{"formula": "bare GaAs(110)", "case": "C atom (bonded to 3 H and N; one of 4 alike) of intact adsorbed SiMe2(NMe2)2, coverage 0.74 per nm²", "xc": "r2SCAN+rVV10", "shortest C–H bond length [Å]": 1.09, "longest C-H bond distance [Å]": 1.10, "d_C-N [Å]": 1.45, "height above the topmost non-hydrogen atom of the adsorbate-free surface [Å]": 3.6}
{"formula": "hydroxylated (101) face of α-cristobalite SiO2 with 4.9 OH nm⁻² present as single silanols", "case": "band of the antisymmetric Sn-O stretch of OH bonded to Sn (one mode per cell) at the reacting site before the step Sn-O-H* + HfCl4 → Sn-O-HfCl3* + HCl (earlier: SnCl4 binds at O-H and loses Cl as HCl, then H2O replaces the grafted group's Cl with OH, releasing HCl (three times)), lateral cell size 1.6 nm²", "xc": "r2SCAN+rVV10", "mean length of the bonds involved in the stretch [Å]": 1.987, "bond-parallel Cartesian force constant k_∥ between the two bonded atoms [eV/Å²]": 15.8}
{"formula": "amorphous Ga-Zn oxide (Ga:Zn = 5:1)", "case": "Ga atom (bonded to 4 O; 3.37 Å from the defect) at an O vacancy holding two H (charge 0; as two H on metals; the missing O was bonded to 3 Ga; nearest metals Ga at 1.8 Å, Ga at 2.1 Å, Ga at 2.2 Å, Ga at 3.1 Å and Zn at 3.4 Å)", "xc": "r2SCAN", "remark": "not checked against measurements; a learned potential made the glass; with the core hole its sign may differ", "initial-state Ga 1s core-level binding energy shift relative to the Ga average in the defect-free film [eV]": -0.07, "initial-state chemical shift of the Ga 1s XPS binding energy from the same atom's defect-free value [eV]": -0.15}
{"formula": "Si0.5Ge0.5(100) (2×1) reconstruction with one Cl on each atom of the dimers", "case": "etch step (*Si)SiCl3 + Cl(g) → *Si• + SiCl4(g) (Cl• breaking the last Si-Si back bond; once the site has reacted with 2 Cl2), initial bond lengths of one Si at the site: Si–Cl 2.05, 2.06 and 2.06 Å, Si–Si 2.46 Å, 1.22 nm² surface cell", "xc": "r2SCAN+rVV10", "remark": "not checked against measurements; includes the strain of a crowded layer; one random arrangement of the alloy; without the halogen atom's spin-orbit coupling", "binding energy of the reactant on the surface before reaction (negative if bound) [eV]": -0.38, "overall reaction energy, separated reactants to separated products [eV]": -3.96, "reaction energy with products still adsorbed, relative to the separated reactants [eV]": -4.29}
{"formula": "wurtzite ZnO", "sg": "P6_3mc", "case": "nitrogen-silver pair (N_O–Ag_Zn), charge 0, C1 symmetry, atom: the defect's N, with 3 Zn and 1 Ag as neighbours", "xc": "PBEsol at r2SCAN's lattice", "Einstein frequency along the stiffest axis (all other atoms fixed, 72-site supercell, single k-point) [cm⁻¹]": 545}
{"formula": "one F atom on free-standing graphene with a trivacancy", "case": "where it comes down on the surface", "xc": "r2SCAN+rVV10", "distance from the midplane of the sheet [Å]": 0.77, "F Bader charge [e]": -0.67, "PAW-sphere magnetic moment of F [Bohr magnetons]": 0.00, "minimum interatomic distance d_min between guest fluorine and the sheet's carbon [Å]": 1.34, "maximum atomic displacement in the sheet [Å]": 0.42, "total spin magnetic moment [Bohr magnetons]": 0.00}
{"formula": "interstitial H atom near the interface of a HfO2 layer on Ge(001)", "case": "0.2 Å into the amorphous HfO2 from interface 1, the upper (001) face of Ge against HfO2, bonded to 1 O at charge +1, bonded to 1 O at charge -1", "xc": "TASK", "remark": "one site in one model; one charge is only metastable; includes a wider rearrangement of the stack; the H stays a proton, with its electrons on the stack's own atoms; not converged with the cell's size; the same calculation in HSE06 missed its lab check", "+1/0 CTL with respect to the VBM of Ge [eV]": 0.96}
{"formula": "the gas-phase abstraction GeH4 + NH2 → GeH3 + NH3", "xc": "ωB97X-D3(BJ)", "d(N–H) of the new bond in the second product [Å]": 1.01, "Mayer bond order of the second product's new nitrogen–hydrogen bond": 1.00, "Hirshfeld (stockholder) charge on the second product's N atom [e]": -0.33}
{"formula": "non-crystalline Ga2O3", "case": "O atom (bonded to 2 Ga at 1.84 to 1.90 Å), quenched sample no. 5, free of defects", "xc": "LAK on r2SCAN geometries", "remark": "such values missed their lab check; a learned potential made the glass; the sign means little, as η is near 1", "oxygen-17 quadrupolar coupling C_Q [MHz]": 4.87}
{"formula": "a-In–Ga–Zn–O with cation ratio In:Ga:Zn = 2:3:1", "case": "Zn atom (bonded to 3 O at 1.83 to 1.94 Å), quenched sample no. 6, free of defects", "xc": "r2SCAN with semicore states", "remark": "such values missed their lab check; a learned potential made the glass", "⁶⁷Zn quadrupole coupling constant (C_Q) [MHz]": 59.1}
{"formula": "SiC", "sg": "F-43m", "case": "Ni on Si's site at the Si core of the 90° Shockley partial, Burgers vector 1/6⟨112⟩, line along ⟨110⟩, glide plane (111), core structure: glide set, with the double-period reconstruction, one defect per 12.3 Å of line", "xc": "r2SCAN", "distance between Ni and its closest neighboring atom at the core, charge 0 [Å]": 1.86, "q_Löwdin(Ni) at the dislocation core, defect charge q = 0 [e]": 0.82, "lowest-energy site to core center distance (q = 0) [Å]": 0.7, "excess Voronoi cell volume in the defect-free core at its preferred segregation site (charge state 0) [%]": 11.7}
{"formula": "reactant complex of the gas-phase ligand exchange Rh(CH2CHCH2)3 + Al(N(CH3)2)3 → Rh(CH2CHCH2)2(N(CH3)2) + Al(CH2CHCH2)(N(CH3)2)2", "case": "multiplicity = 1", "xc": "ωB97M-V//ωB97X-D3(BJ)", "remark": "not checked against measurements", "H_rel (298 K, separated reactants as zero) [kJ/mol]": -36.2}
{"formula": "the gas-phase ligand exchange Ti(CH3)Cl3 + AlH(CH3)2 → TiH(CH3)Cl2 + Al(CH3)2Cl", "xc": "PW6B95-D3(BJ)//ωB97X-D3(BJ)", "remark": "not checked against measurements", "enthalpy of reaction at 298 K [kJ/mol]": 20.1}
{"formula": "Si-Si bond of the silicon cluster model SiH3-SiH3 undergoing oxidation by HO2⁻ in aqueous solution", "case": "no extra waters treated explicitly, 1 molar etchant, oxidation in multiple steps", "xc": "ωB97M-V/SMD//B3LYP-D4", "remark": "this method missed its lab check; with so few waters the separated reactants lie too high, so the etchant seems too reactive", "ΔG of the product complex vs. separated reactants (25 °C) [kJ/mol]": -521.8}
{"formula": "corundum (Al2O3)", "case": "tantalum interstitial (Ta_i), charge +1, spin 1, about S6 symmetry, nucleus: Al with 6 O at 1.83 to 1.98 Å, 3.69 Å from the atom with the most spin, mean of 6 alike", "xc": "r2SCAN on HSE06 geometries", "remark": "the sign means little, as η is near 1", "e²qQ/h of ²⁷Al [MHz]": 3.08}
{"formula": "Nb impurity at the Σ5 (210)[001] symmetric tilt grain boundary in face-centered cubic Ir", "case": "one impurity atom per 0.83 nm²", "xc": "r2SCAN", "remark": "this method missed its lab check", "solute segregation energy to the lowest-energy site from a substitutional site in bulk Ir (negative if bound) [eV]": -0.20}